Sr2Nb2O7 (Cmcm) | r2SCAN | bulk modulus B_0: 131 GPa
Mn2VGa (P4/mmm) | r2SCAN | bulk modulus B_0: 104 GPa
Er2CuS2O14Se2 (P-1) | r2SCAN+U | bulk modulus B_0: 47 GPa
ThCr2Si2-type Co2SrSi2 (I4/mmm) | r2SCAN | bulk modulus B_0: 82 GPa
Ca3(BO3)As (P63/mmc) | r2SCAN | bulk modulus B_0: 70 GPa
Li3P11 (Cm) | r2SCAN+rVV10 | bulk modulus B_0: 36 GPa
Co6Fe5Si (Immm) | r2SCAN | bulk modulus B_0: 204 GPa
CuBaTe2O7 (Ama2) | r2SCAN | bulk modulus B_0: 91 GPa